First-principles data

* hydroxylated bixbyite Y2O3(111) bearing 3.1 bridging OH groups per nm², reaction O-H* + O-Y(MeCp)2* → (O)2Y(MeCp)* + MeCpH (later ligand exchange; following O-H* + Y(MeCp)3 → O-Y(MeCp)2* + MeCpH; the grafted Y is bonded to one O and one OH of the surface), 1.94 nm² supercell: HSE06-D3(BJ)//r²SCAN+rVV10 (remark: the initial surface has a lower form) computed band gap of the thin slab before the reaction step (surface states included) 3.75 eV, E_HOMO − E_vac of the slab before the reaction step -5.37 eV, slab LUMO energy relative to vacuum before the reaction step -1.62 eV
* bare Cu(100), C atom (bonded to H, 2 C and Ru, and to Cu of the surface) of intact adsorbed Ru(EtCp)2, coverage 0.99 per nm²: r²SCAN ΔSCF on r²SCAN+rVV10 geometries (remark: not checked against measurements; partly dissociated, with a bond stretched by over 18%) carbon 1s core-electron binding energy plus the adsorbate-free surface's work function, relative to C bonded to H, 2 C and Ru in gas-phase bis(ethylcyclopentadienyl)ruthenium(II) (1.43, 1.43 and 2.18 Å from its heavy neighbours) -0.90 eV, initial-state part of the C 1s shift (relative to C bonded to H, 2 C and Ru in gaseous Ru(EtCp)2, 1.43, 1.43 and 2.18 Å from its heavy neighbours, after adding the adsorbate-free surface's work function) 1.61 eV, final-state (screening) part of the C 1s shift (relative to C bonded to H, 2 C and Ru in gaseous Ru(EtCp)2, 1.43, 1.43 and 2.18 Å from its heavy neighbours, after adding the adsorbate-free surface's work function) -2.51 eV
* amorphous HfO2 on monolayer WS2, Hf atom (bonded to 5 O at 1.92 to 2.19 Å; 2.5 Å from the defect's centre; 6.7 Å into the amorphous HfO2 from the interface) at an O vacancy (charge +2; 5.2 Å into the amorphous HfO2 from the interface) in a stack: HSE06 ΔSCF on HSE06+D3(BJ) geometries (remark: atoms' shifts narrowly missed their lab check; one small model of the interface; includes a wider rearrangement of the stack; the frozen core made Hf's shifts 21% too large in test molecules) E_B − ⟨E_B⟩ for Hf 4f (average taken inside the amorphous HfO2 without the defect) 0.81 eV
* C54-TiSi2(001), restructured from the clean surface, after adsorbing 3.8 N per nm², 1.57 nm² surface cell: RPBE//r²SCAN+rVV10 (remark: a rebuilt layer, which a real surface needn't reach) vacuum level relative to the Fermi level 4.40 eV, work function shift with respect to the unmodified surface 0.10 eV